Relaxed structures from a DFT study of Sc on Si's site at the C core of the basal 90° Shockley partial in SiC (P63mc)

They can include metastable forms and reference structures, such as a clean host or a free molecule. Learned potentials proposed many of the starting structures, and made any amorphous part.

The defect in the dipole's cell (C448ScSi447, charge -1), relaxed in r2SCAN:
896
Lattice="19.5527 -20.1928 -1.5565 17.7566 20.1928 1.5522 0 0 12.3107" pbc="T T T"
Si 8.788 -2.402 -0.152
C 8.87 -5.511 -0.058
C 10.552 -2.954 -0.072
C 17.587 -17.964 -0.001
Si 19.382 -17.344 0.008
C 19.462 -15.449 0.003
Si 15.945 -14.793 -0.003
Si 21.253 -14.827 0.004
C 15.972 -12.902 -0.007
C 21.287 -12.922 -0.004
Si 14.207 -12.27 -0.01
Si 19.516 -12.288 -0.005
Si 24.856 -12.307 -0.011
C 14.202 -10.396 -0.016
C 19.52 -10.394 -0.01
C 24.865 -10.393 -0.01
Si 12.425 -9.782 -0.017
Si 17.741 -9.762 -0.013
Si 23.083 -9.754 -0.009
Si 28.434 -9.754 -0.013
C 12.403 -7.907 -0.027
C 17.716 -7.869 -0.018
C 23.073 -7.842 -0.011
C 28.441 -7.824 -0.007
Si 8.877 -7.357 -0.033
Si 14.161 -7.269 -0.023
Si 19.485 -7.238 -0.015
Si 24.856 -7.196 -0.009
Si 30.234 -7.199 -0.014
C 14.112 -5.392 -0.029
C 19.43 -5.349 -0.018
C 24.827 -5.283 -0.006
C 30.259 -5.282 -0.018
Si 5.395 -4.849 -0.001
Si 10.601 -4.825 -0.049
Si 15.857 -4.737 -0.025
Si 21.195 -4.705 -0.017
Si 32.081 -4.685 -0.006
Si 26.616 -4.615 0.031
C 5.471 -2.974 0.018
C 15.75 -2.847 -0.026
C 21.081 -2.81 -0.021
C 32.164 -2.779 -0.009
Si 3.789 -2.251 0.038
Si 13.951 -2.231 -0.038
Si 19.258 -2.196 -0.021
Si 24.64 -2.116 0.007
Si 30.376 -2.104 -0.024
C 13.751 -0.346 -0.017
C 19.056 -0.311 -0.019
C 36.02 -0.302 0.007
Si 0.515 0.321 0.029
C 26.563 -2.681 0.091
C 4.07 -0.357 0.111
Si 5.965 0.213 0.219
Si 27.174 0.536 0.369
Si 9.114 0.199 1.188
C 8.016 -3.093 1.419
C 10.993 -0.393 1.444
Si 25.081 0.532 1.398
C 8.933 2.11 1.444
C 22.127 -15.469 1.547
C 16.813 -15.431 1.537
Si 23.929 -14.856 1.539
Si 18.593 -14.809 1.54
C 13.328 -12.88 1.529
C 18.626 -12.912 1.534
C 23.957 -12.94 1.532
Si 16.859 -12.278 1.53
Si 22.183 -12.297 1.535
C 11.548 -10.41 1.522
C 16.858 -10.394 1.525
C 22.191 -10.394 1.53
C 27.541 -10.4 1.527
Si 9.771 -9.81 1.522
Si 15.082 -9.769 1.522
Si 20.408 -9.761 1.528
Si 25.76 -9.752 1.529
C 9.759 -7.948 1.511
C 15.056 -7.886 1.514
C 20.388 -7.86 1.524
C 25.761 -7.828 1.53
Si 11.514 -7.303 1.51
Si 16.817 -7.25 1.518
Si 22.164 -7.224 1.527
Si 27.548 -7.183 1.536
C 6.234 -5.493 1.535
C 11.479 -5.433 1.498
C 16.761 -5.365 1.514
C 22.115 -5.329 1.525
C 27.555 -5.263 1.547
Si 8.002 -4.914 1.481
Si 13.213 -4.763 1.502
Si 18.516 -4.722 1.518
Si 23.888 -4.675 1.53
Si 29.384 -4.651 1.535
C 13.114 -2.873 1.496
C 18.4 -2.83 1.516
C 23.773 -2.781 1.53
C 29.456 -2.755 1.537
Si 11.32 -2.27 1.466
Si 16.59 -2.209 1.513
Si 21.934 -2.175 1.523
Si 33.119 -2.17 1.536
C 16.379 -0.325 1.527
C 21.694 -0.293 1.519
C 33.366 -0.278 1.509
Si 14.544 0.291 1.53
Si 19.893 0.328 1.523
Si 35.17 0.338 1.537
Si 29.932 0.397 1.529
C 14.385 2.187 1.525
C 19.728 2.22 1.527
C 24.916 2.383 1.547
Si 10.735 2.75 1.495
Si 16.153 2.824 1.526
Si 21.471 2.862 1.53
C 10.685 4.666 1.521
C 16.073 4.716 1.532
C 21.399 4.745 1.54
C 31.926 4.782 1.549
Si 7.063 5.323 1.521
Si 12.468 5.32 1.526
Si 17.841 5.354 1.535
Si 23.149 5.398 1.548
Si 28.43 5.457 1.55
C 7.079 7.245 1.536
C 12.446 7.236 1.534
C 17.801 7.25 1.54
C 23.119 7.274 1.546
C 28.429 7.321 1.543
Si 10.658 7.865 1.537
Si 16.016 7.872 1.54
Si 21.342 7.879 1.543
Si 26.652 7.911 1.548
C 10.66 9.784 1.544
C 16.007 9.767 1.545
C 21.325 9.754 1.544
C 26.643 9.769 1.538
Si 14.231 10.409 1.546
Si 19.555 10.389 1.546
Si 24.866 10.372 1.542
C 24.86 12.236 1.541
C 20.24 -17.982 1.553
C 2.88 -2.881 1.565
Si 6.336 -2.392 1.574
Si 27.662 -2.091 1.608
C 1.347 -0.32 1.573
Si 3.159 0.295 1.599
C 3.364 2.188 1.575
C 30.089 2.29 1.562
Si 5.201 2.787 1.567
Si 31.865 2.896 1.551
Si 26.667 2.989 1.601
C 5.258 4.695 1.553
C 26.67 4.843 1.573
C 14.25 12.315 1.551
C 19.564 12.277 1.551
Si 16.039 12.932 1.552
Si 21.339 12.883 1.55
C 16.093 14.826 1.558
C 21.375 14.759 1.557
Si 17.89 15.448 1.561
C 18.004 17.344 1.571
Si 16.259 17.996 1.565
C 28.16 -0.237 1.738
C 6.672 -0.557 1.869
C 8.192 -0.545 2.574
Si 8.767 -2.368 2.924
C 12.408 -7.915 3.045
Si 14.162 -7.272 3.048
C 8.869 -5.502 3.031
C 14.115 -5.395 3.039
Si 10.597 -4.82 3.032
Si 15.856 -4.738 3.049
C 10.545 -2.924 3.024
C 15.745 -2.845 3.046
Si 13.942 -2.238 3.039
Si 24.681 -2.12 3.039
C 24.413 -0.238 2.995
C 30.825 -0.246 3.02
Si 22.557 0.358 3.038
Si 7.932 2.726 2.994
C 7.952 4.652 3.041
C 17.585 -17.963 3.081
Si 19.381 -17.344 3.091
C 19.461 -15.45 3.082
Si 15.955 -14.779 3.075
Si 21.252 -14.828 3.085
C 15.979 -12.894 3.071
C 21.286 -12.923 3.075
Si 14.21 -12.272 3.069
Si 19.515 -12.288 3.073
Si 24.858 -12.313 3.068
C 14.204 -10.399 3.063
C 19.52 -10.395 3.068
C 24.867 -10.397 3.068
Si 12.428 -9.786 3.057
Si 17.74 -9.763 3.064
Si 23.085 -9.756 3.069
Si 28.434 -9.754 3.067
C 17.715 -7.87 3.059
C 23.074 -7.844 3.066
C 28.442 -7.824 3.076
Si 8.878 -7.354 3.05
Si 19.484 -7.239 3.061
Si 24.857 -7.198 3.068
Si 30.234 -7.2 3.078
C 19.427 -5.35 3.058
C 24.829 -5.287 3.066
C 30.262 -5.283 3.087
Si 5.393 -4.841 3.084
Si 21.193 -4.707 3.061
Si 32.088 -4.692 3.08
Si 26.62 -4.618 3.075
C 5.463 -2.968 3.112
C 21.074 -2.815 3.059
C 32.184 -2.798 3.087
C 26.571 -2.686 3.078
Si 3.766 -2.259 3.113
Si 19.253 -2.198 3.055
Si 30.415 -2.108 3.075
C 13.649 -0.359 3.071
C 19.043 -0.314 3.052
C 36.004 -0.301 3.09
Si 11.74 0.223 3.077
Si 0.508 0.319 3.115
Si 17.239 0.313 3.053
Si 32.571 0.363 3.061
C 6.062 2.123 3.106
C 11.648 2.125 3.055
C 17.074 2.207 3.059
C 22.359 2.244 3.071
C 32.718 2.257 3.085
C 27.532 2.376 3.148
Si 2.5 2.825 3.117
Si 13.444 2.782 3.061
Si 18.827 2.842 3.063
Si 24.075 2.926 3.096
Si 34.495 2.872 3.089
Si 29.282 3 3.096
C 13.376 4.685 3.066
C 18.745 4.729 3.072
C 24.035 4.796 3.098
C 29.305 4.851 3.085
Si 9.759 5.283 3.06
Si 15.156 5.336 3.071
Si 20.503 5.369 3.077
Si 25.786 5.44 3.106
Si 31.075 5.439 3.086
C 9.76 7.217 3.073
C 15.123 7.241 3.077
C 20.464 7.256 3.081
C 25.772 7.305 3.09
Si 7.98 7.87 3.075
Si 13.334 7.864 3.077
Si 18.684 7.874 3.079
Si 23.994 7.895 3.085
Si 29.312 7.92 3.082
C 13.333 9.773 3.083
C 18.67 9.76 3.084
C 23.981 9.758 3.081
Si 11.554 10.426 3.083
Si 16.898 10.399 3.084
Si 22.207 10.377 3.084
C 16.915 12.297 3.09
C 22.206 12.251 3.088
C 11.568 12.351 3.088
Si 23.98 12.844 3.083
Si 18.695 12.913 3.091
Si 13.366 12.956 3.088
C 18.746 14.802 3.099
C 13.41 14.856 3.091
Si 20.532 15.417 3.1
Si 15.221 15.47 3.096
C 15.328 17.368 3.1
Si 18.909 17.976 3.114
C 3.944 -0.359 3.158
Si 5.73 0.228 3.226
Si 27.881 0.565 3.444
Si 8.3 0.21 4.326
C 8.037 -3.027 4.512
Si 29.975 0.542 4.477
C 8.786 2.084 4.52
C 20.245 -17.981 4.635
C 22.129 -15.47 4.627
C 16.81 -15.433 4.615
Si 23.932 -14.859 4.622
Si 18.591 -14.81 4.62
C 13.326 -12.888 4.608
C 18.625 -12.912 4.613
C 23.958 -12.942 4.61
Si 16.859 -12.278 4.61
Si 22.183 -12.298 4.612
C 11.552 -10.411 4.599
C 16.858 -10.394 4.605
C 22.191 -10.395 4.608
C 27.54 -10.402 4.603
Si 9.773 -9.817 4.598
Si 15.081 -9.768 4.6
Si 20.409 -9.76 4.606
Si 25.761 -9.751 4.607
C 9.764 -7.959 4.583
C 15.054 -7.884 4.592
C 20.39 -7.859 4.601
C 25.76 -7.826 4.608
Si 11.52 -7.317 4.58
Si 16.816 -7.25 4.595
Si 22.167 -7.222 4.604
Si 27.543 -7.174 4.614
C 6.247 -5.486 4.609
C 11.494 -5.453 4.564
C 16.76 -5.366 4.59
C 22.121 -5.324 4.601
C 27.533 -5.239 4.626
Si 8.009 -4.884 4.564
Si 13.234 -4.789 4.582
Si 18.516 -4.723 4.595
Si 23.9 -4.668 4.602
Si 29.338 -4.6 4.612
C 2.871 -2.877 4.648
C 13.165 -2.911 4.579
C 18.4 -2.831 4.592
C 23.807 -2.766 4.593
C 29.338 -2.626 4.609
Si 11.395 -2.358 4.588
Si 6.357 -2.319 4.639
Si 16.594 -2.213 4.585
Si 21.946 -2.173 4.591
Si 33.131 -2.171 4.619
C 16.393 -0.327 4.583
C 21.697 -0.294 4.565
C 33.368 -0.279 4.618
Si 14.57 0.29 4.58
Si 19.896 0.327 4.579
Si 35.171 0.338 4.636
Si 25.121 0.385 4.594
C 14.397 2.185 4.588
C 19.725 2.219 4.6
C 24.963 2.282 4.628
C 30.147 2.392 4.625
Si 10.678 2.685 4.581
Si 16.161 2.825 4.596
Si 21.466 2.862 4.607
Si 31.898 2.938 4.625
C 10.656 4.625 4.602
C 5.262 4.685 4.638
C 16.074 4.716 4.606
C 21.397 4.746 4.615
C 26.667 4.83 4.649
C 31.946 4.81 4.624
Si 7.069 5.296 4.602
Si 12.453 5.299 4.605
Si 17.842 5.355 4.611
Si 23.143 5.41 4.624
Si 28.43 5.446 4.632
C 7.083 7.228 4.612
C 12.437 7.222 4.613
C 17.801 7.25 4.617
C 23.116 7.282 4.623
C 28.429 7.314 4.623
Si 10.654 7.86 4.612
Si 16.015 7.871 4.615
Si 21.34 7.882 4.621
Si 26.653 7.909 4.626
C 10.659 9.781 4.619
C 16.007 9.767 4.621
C 21.324 9.757 4.623
C 26.643 9.766 4.615
Si 14.23 10.409 4.62
Si 19.554 10.39 4.623
Si 24.867 10.372 4.62
C 24.862 12.236 4.619
C 14.249 12.316 4.626
C 19.564 12.278 4.629
Si 16.038 12.932 4.628
Si 21.339 12.885 4.629
C 16.091 14.826 4.634
C 21.373 14.762 4.637
Si 17.887 15.449 4.639
Si 16.252 17.996 4.643
Si 27.38 -2.063 4.673
C 1.35 -0.321 4.67
Si 3.165 0.291 4.71
C 3.372 2.183 4.667
Si 5.209 2.776 4.665
Si 26.673 2.971 4.675
C 17.998 17.347 4.65
C 11.013 -0.526 4.762
C 6.567 -0.42 4.756
C 26.897 -0.232 4.797
C 9.502 -0.559 5.465
Si 8.958 -2.388 5.975
C 15.973 -12.902 6.148
Si 14.208 -12.271 6.145
Si 24.858 -12.309 6.145
C 14.204 -10.398 6.139
C 19.52 -10.394 6.145
C 24.866 -10.395 6.146
Si 12.428 -9.787 6.137
Si 17.741 -9.762 6.142
Si 23.084 -9.755 6.146
Si 28.434 -9.753 6.142
C 12.407 -7.914 6.127
C 17.715 -7.869 6.136
C 23.073 -7.843 6.144
C 28.442 -7.824 6.148
Si 8.881 -7.369 6.118
Si 14.164 -7.275 6.132
Si 19.485 -7.239 6.139
Si 24.856 -7.196 6.146
Si 30.234 -7.199 6.14
C 8.885 -5.526 6.089
C 14.12 -5.4 6.127
C 19.43 -5.349 6.135
C 24.826 -5.283 6.149
C 30.26 -5.282 6.137
Si 10.633 -4.884 6.122
Si 5.394 -4.838 6.144
Si 15.864 -4.743 6.13
Si 21.195 -4.706 6.137
Si 32.081 -4.684 6.15
C 10.643 -3.052 6.118
C 5.46 -2.962 6.149
C 15.766 -2.853 6.129
C 21.082 -2.811 6.131
C 32.164 -2.779 6.148
Si 13.978 -2.247 6.124
Si 19.26 -2.197 6.129
Si 30.377 -2.104 6.132
C 13.791 -0.359 6.131
C 19.063 -0.312 6.124
C 24.235 -0.262 6.097
C 30.647 -0.213 6.084
Si 17.251 0.313 6.123
Si 22.49 0.348 6.118
Si 32.503 0.374 6.134
C 11.699 2.13 6.108
C 17.075 2.206 6.134
C 22.349 2.243 6.142
Si 7.961 2.72 6.118
Si 13.472 2.801 6.123
Si 18.829 2.84 6.14
Si 24.069 2.93 6.15
C 7.963 4.649 6.138
C 13.388 4.697 6.141
C 18.746 4.728 6.149
Si 9.765 5.288 6.142
Si 15.164 5.342 6.144
C 17.587 -17.963 6.156
Si 19.382 -17.343 6.168
C 19.462 -15.449 6.16
Si 15.944 -14.793 6.152
Si 21.253 -14.827 6.163
C 21.287 -12.922 6.153
Si 19.516 -12.287 6.15
Si 26.616 -4.615 6.186
C 26.563 -2.681 6.246
Si 3.776 -2.25 6.191
Si 24.639 -2.116 6.162
C 36.023 -0.302 6.174
Si 11.993 0.235 6.154
Si 0.519 0.32 6.205
C 6.107 2.126 6.221
C 32.705 2.259 6.163
C 27.52 2.352 6.227
Si 2.505 2.824 6.204
Si 29.273 2.947 6.178
Si 34.49 2.869 6.171
C 24.032 4.797 6.156
C 29.298 4.819 6.171
Si 20.504 5.368 6.154
Si 25.786 5.438 6.18
Si 31.068 5.427 6.164
C 9.762 7.22 6.15
C 15.127 7.245 6.153
C 20.464 7.256 6.158
C 25.771 7.303 6.166
Si 7.981 7.869 6.151
Si 13.337 7.866 6.15
Si 18.685 7.875 6.156
Si 23.994 7.894 6.163
Si 29.314 7.92 6.159
C 13.335 9.773 6.157
C 18.67 9.761 6.161
C 23.981 9.757 6.159
Si 11.557 10.422 6.158
Si 16.898 10.399 6.16
Si 22.208 10.379 6.161
C 11.574 12.34 6.164
C 16.914 12.298 6.166
C 22.21 12.256 6.165
Si 23.986 12.848 6.159
Si 18.694 12.914 6.169
Si 13.368 12.954 6.167
C 18.744 14.804 6.177
C 13.416 14.853 6.173
Si 20.528 15.42 6.179
Si 15.224 15.469 6.176
C 15.336 17.367 6.184
Si 18.904 17.977 6.197
C 4.041 -0.358 6.264
Si 5.906 0.218 6.328
Si 27.173 0.536 6.525
Si 9.417 0.179 7.276
C 8.033 -3.088 7.493
Si 8.011 -4.917 7.606
Si 11.389 -2.3 7.648
Si 25.08 0.531 7.554
C 8.999 2.095 7.579
C 20.245 -17.98 7.71
C 22.13 -15.469 7.704
C 16.811 -15.43 7.692
Si 23.935 -14.859 7.698
Si 18.591 -14.807 7.695
C 13.329 -12.881 7.685
C 18.626 -12.91 7.689
C 23.959 -12.941 7.687
Si 16.859 -12.278 7.686
Si 22.184 -12.297 7.69
C 11.551 -10.412 7.679
C 16.859 -10.394 7.681
C 22.191 -10.394 7.686
C 27.541 -10.397 7.68
Si 9.773 -9.816 7.677
Si 15.082 -9.77 7.679
Si 20.408 -9.761 7.684
Si 25.761 -9.75 7.684
C 9.763 -7.957 7.663
C 15.057 -7.888 7.672
C 20.388 -7.86 7.679
C 25.76 -7.827 7.685
Si 11.523 -7.322 7.673
Si 16.818 -7.252 7.675
Si 22.164 -7.224 7.681
Si 27.548 -7.183 7.691
C 6.239 -5.489 7.678
C 11.5 -5.463 7.669
C 16.765 -5.368 7.67
C 22.114 -5.329 7.679
C 27.555 -5.263 7.702
Si 13.231 -4.779 7.666
Si 18.52 -4.724 7.673
Si 23.888 -4.675 7.685
Si 29.384 -4.651 7.691
C 2.889 -2.876 7.729
C 13.162 -2.89 7.665
C 18.411 -2.832 7.67
C 23.772 -2.781 7.685
C 29.455 -2.755 7.692
Si 6.346 -2.402 7.683
Si 16.609 -2.213 7.668
Si 21.934 -2.176 7.677
Si 33.119 -2.17 7.693
C 11.188 -0.407 7.685
C 16.428 -0.327 7.665
C 21.693 -0.294 7.673
C 33.366 -0.278 7.667
Si 14.626 0.296 7.666
Si 19.892 0.327 7.676
Si 35.17 0.338 7.698
Si 29.931 0.397 7.684
C 3.385 2.184 7.749
C 14.402 2.191 7.667
C 19.727 2.219 7.681
C 30.088 2.29 7.717
C 24.915 2.383 7.702
Si 10.776 2.767 7.65
Si 16.165 2.829 7.675
Si 21.471 2.861 7.685
Si 31.864 2.896 7.706
C 5.267 4.686 7.718
C 10.7 4.676 7.676
C 16.079 4.72 7.683
C 21.399 4.745 7.694
C 26.669 4.843 7.728
C 31.926 4.782 7.704
Si 7.07 5.315 7.678
Si 12.479 5.328 7.683
Si 17.845 5.357 7.688
Si 23.149 5.397 7.703
Si 28.43 5.457 7.705
C 7.082 7.24 7.686
C 12.45 7.241 7.691
C 17.803 7.252 7.694
C 23.119 7.274 7.701
C 28.429 7.32 7.698
Si 10.66 7.867 7.689
Si 16.018 7.875 7.692
Si 21.342 7.879 7.698
Si 26.652 7.909 7.703
C 10.661 9.785 7.696
C 16.008 9.769 7.698
C 21.326 9.755 7.699
C 26.643 9.766 7.693
Si 14.231 10.41 7.697
Si 19.555 10.39 7.7
Si 24.866 10.37 7.697
C 24.862 12.233 7.695
C 14.25 12.316 7.704
C 19.564 12.279 7.706
Si 16.039 12.932 7.707
Si 21.339 12.886 7.705
C 16.093 14.826 7.714
C 21.375 14.764 7.712
Si 17.889 15.449 7.719
C 18.003 17.345 7.735
Si 16.259 17.996 7.726
Si 27.661 -2.091 7.763
C 1.379 -0.32 7.75
Si 3.215 0.29 7.795
Si 5.224 2.772 7.752
Si 26.667 2.989 7.756
C 6.737 -0.575 7.896
C 28.159 -0.237 7.894
C 8.241 -0.605 8.412
Si 8.771 -2.4 9.019
C 17.582 -17.962 9.234
Si 19.378 -17.341 9.242
C 19.459 -15.447 9.236
Si 15.954 -14.779 9.23
Si 21.251 -14.825 9.237
C 15.979 -12.894 9.226
C 21.286 -12.921 9.229
Si 14.21 -12.272 9.225
Si 19.515 -12.287 9.228
Si 24.861 -12.309 9.221
C 14.205 -10.399 9.219
C 19.519 -10.394 9.223
C 24.867 -10.394 9.223
Si 12.429 -9.788 9.218
Si 17.74 -9.763 9.22
Si 23.085 -9.755 9.224
Si 28.434 -9.751 9.222
C 12.41 -7.918 9.211
C 17.715 -7.871 9.216
C 23.074 -7.843 9.221
C 28.441 -7.822 9.231
Si 8.879 -7.358 9.197
Si 14.165 -7.273 9.21
Si 19.484 -7.24 9.218
Si 24.856 -7.197 9.223
Si 30.234 -7.199 9.233
C 8.872 -5.51 9.165
C 14.122 -5.398 9.204
C 19.429 -5.351 9.215
C 24.829 -5.286 9.222
C 30.261 -5.283 9.243
Si 5.401 -4.845 9.232
Si 10.602 -4.825 9.185
Si 15.865 -4.741 9.209
Si 21.194 -4.707 9.217
Si 32.087 -4.692 9.236
Si 26.619 -4.618 9.23
C 5.489 -2.97 9.248
C 10.55 -2.939 9.162
C 15.77 -2.851 9.207
C 21.076 -2.816 9.215
C 32.183 -2.798 9.242
C 26.57 -2.686 9.233
Si 13.982 -2.237 9.206
Si 19.257 -2.199 9.214
Si 24.68 -2.12 9.195
Si 30.414 -2.108 9.23
C 13.812 -0.348 9.197
C 19.049 -0.315 9.21
C 36.011 -0.3 9.248
C 24.411 -0.238 9.15
C 30.824 -0.246 9.175
Si 11.998 0.246 9.219
Si 17.25 0.313 9.213
Si 22.553 0.357 9.194
Si 32.568 0.363 9.216
C 11.703 2.157 9.204
C 17.074 2.208 9.215
C 22.357 2.243 9.227
C 32.716 2.258 9.24
Si 8.012 2.739 9.186
Si 13.477 2.809 9.213
Si 18.827 2.842 9.219
Si 34.493 2.873 9.244
C 7.976 4.672 9.187
C 13.399 4.708 9.221
C 18.746 4.73 9.227
C 29.305 4.851 9.24
Si 9.78 5.308 9.216
Si 15.171 5.348 9.224
Si 20.503 5.369 9.232
Si 31.075 5.438 9.241
C 9.767 7.233 9.226
C 15.132 7.251 9.231
C 20.465 7.256 9.236
C 25.772 7.304 9.246
Si 7.983 7.874 9.227
Si 13.343 7.878 9.23
Si 18.685 7.876 9.234
Si 23.994 7.894 9.24
Si 29.313 7.919 9.238
C 13.336 9.782 9.235
C 18.671 9.762 9.238
C 23.981 9.757 9.236
Si 11.555 10.429 9.236
Si 16.898 10.401 9.238
Si 22.207 10.377 9.239
C 16.916 12.298 9.244
C 22.207 12.253 9.242
C 11.568 12.353 9.242
Si 23.981 12.845 9.234
Si 18.696 12.915 9.246
Si 13.366 12.957 9.243
C 13.41 14.857 9.247
Si 3.803 -2.25 9.272
C 4.096 -0.359 9.35
Si 0.522 0.32 9.277
C 6.151 2.11 9.281
C 27.532 2.376 9.304
Si 2.508 2.825 9.279
Si 24.073 2.925 9.251
Si 29.282 3 9.251
C 24.034 4.795 9.253
Si 25.786 5.44 9.262
C 18.749 14.804 9.255
Si 20.536 15.421 9.258
Si 15.221 15.47 9.253
C 15.328 17.368 9.259
Si 18.918 17.978 9.278
Si 6.015 0.2 9.412
Si 27.88 0.565 9.6
Sc 9.172 0.214 10.232
C 8.033 -3.082 10.621
Si 29.974 0.542 10.632
C 9.76 -7.95 10.74
Si 11.516 -7.305 10.741
C 11.486 -5.436 10.728
Si 8.007 -4.91 10.701
Si 13.227 -4.773 10.737
C 13.148 -2.9 10.729
C 23.807 -2.766 10.749
Si 11.37 -2.275 10.71
Si 21.945 -2.173 10.749
C 11.24 -0.452 10.709
C 21.694 -0.294 10.724
Si 19.891 0.327 10.741
Si 25.121 0.385 10.75
C 8.933 2.303 10.721
Si 10.743 2.796 10.745
C 20.242 -17.979 10.78
C 22.129 -15.466 10.775
C 16.81 -15.432 10.77
Si 23.932 -14.855 10.767
Si 18.59 -14.809 10.774
C 13.325 -12.887 10.764
C 18.625 -12.911 10.768
C 23.959 -12.939 10.761
Si 16.859 -12.278 10.766
Si 22.184 -12.297 10.766
C 11.549 -10.41 10.757
C 16.858 -10.394 10.761
C 22.191 -10.394 10.763
C 27.54 -10.399 10.758
Si 9.772 -9.811 10.754
Si 15.082 -9.767 10.757
Si 20.409 -9.76 10.761
Si 25.76 -9.749 10.762
C 15.056 -7.884 10.751
C 20.39 -7.858 10.757
C 25.759 -7.825 10.763
Si 16.817 -7.25 10.753
Si 22.166 -7.221 10.759
Si 27.543 -7.174 10.77
C 6.241 -5.495 10.763
C 16.763 -5.366 10.75
C 22.121 -5.324 10.757
C 27.533 -5.239 10.781
Si 18.517 -4.723 10.753
Si 23.899 -4.668 10.758
Si 29.338 -4.6 10.767
C 2.891 -2.876 10.801
C 18.405 -2.831 10.753
C 29.337 -2.626 10.764
Si 6.372 -2.376 10.808
Si 16.601 -2.212 10.751
Si 33.13 -2.171 10.773
Si 27.38 -2.063 10.829
C 1.384 -0.319 10.818
C 16.412 -0.326 10.755
C 33.366 -0.279 10.771
Si 14.6 0.296 10.757
Si 35.168 0.339 10.786
C 3.392 2.185 10.818
C 14.405 2.193 10.753
C 19.723 2.219 10.758
C 24.962 2.282 10.783
C 30.146 2.392 10.78
Si 5.239 2.762 10.817
Si 16.165 2.829 10.757
Si 21.464 2.861 10.763
Si 31.897 2.939 10.78
Si 26.673 2.971 10.83
C 5.274 4.68 10.789
C 10.71 4.706 10.755
C 16.08 4.721 10.763
C 21.396 4.746 10.771
C 26.667 4.83 10.804
C 31.945 4.811 10.78
Si 7.081 5.305 10.755
Si 12.484 5.341 10.761
Si 17.845 5.357 10.767
Si 23.143 5.41 10.78
Si 28.43 5.447 10.788
C 7.086 7.236 10.764
C 12.455 7.251 10.768
C 17.803 7.252 10.772
C 23.116 7.282 10.779
C 28.429 7.314 10.779
Si 10.662 7.871 10.768
Si 16.019 7.876 10.772
Si 21.339 7.882 10.776
Si 26.653 7.909 10.782
C 10.661 9.788 10.775
C 16.008 9.77 10.777
C 21.324 9.756 10.777
C 26.644 9.766 10.771
Si 14.231 10.412 10.777
Si 19.554 10.39 10.779
Si 24.866 10.371 10.774
C 24.861 12.236 10.771
C 14.25 12.319 10.782
C 19.564 12.279 10.784
Si 16.039 12.933 10.784
Si 21.34 12.884 10.783
C 16.093 14.827 10.79
C 21.379 14.762 10.79
Si 17.89 15.45 10.795
C 18.004 17.347 10.808
Si 16.257 17.997 10.8
Si 3.225 0.291 10.858
C 26.896 -0.232 10.952
C 6.835 -0.54 11.094
C 8.359 -0.619 11.933
C 30.647 -0.213 12.239
Si 11.909 0.253 12.246
C 24.235 -0.262 12.253
Si 17.239 0.314 12.298
Si 22.49 0.349 12.274
Si 32.503 0.374 12.288
C 11.698 2.163 12.274
C 17.071 2.207 12.298
C 22.349 2.243 12.298
C 32.705 2.259 12.318
Si 2.502 2.829 12.344
Si 7.994 2.757 12.25
Si 13.468 2.806 12.289
Si 18.826 2.84 12.3
Si 24.069 2.93 12.305
Si 29.274 2.947 12.334
Si 34.489 2.87 12.325
C 7.963 4.684 12.302
C 13.395 4.706 12.299
C 18.745 4.728 12.307
C 24.032 4.798 12.312
C 29.298 4.819 12.326
Si 9.771 5.309 12.295
Si 15.167 5.346 12.304
Si 20.503 5.368 12.311
Si 25.786 5.438 12.336
Si 31.068 5.427 12.32
C 9.765 7.235 12.306
C 15.131 7.249 12.309
C 20.464 7.255 12.314
C 25.771 7.303 12.323
Si 7.981 7.873 12.307
Si 13.342 7.874 12.31
Si 18.684 7.875 12.313
Si 23.994 7.894 12.318
Si 29.313 7.921 12.315
C 13.337 9.778 12.316
C 18.67 9.761 12.317
C 23.981 9.758 12.314
Si 11.557 10.424 12.316
Si 16.898 10.4 12.317
Si 22.207 10.377 12.316
C 11.574 12.341 12.321
C 16.915 12.298 12.323
C 22.207 12.251 12.32
Si 23.982 12.842 12.314
Si 18.696 12.914 12.324
Si 13.369 12.954 12.323
C 18.749 14.804 12.331
C 13.416 14.853 12.329
Si 20.536 15.42 12.333
Si 15.224 15.469 12.33
C 15.335 17.367 12.337
Si 18.92 17.978 12.349
C 6.131 2.122 12.368
C 27.52 2.352 12.382
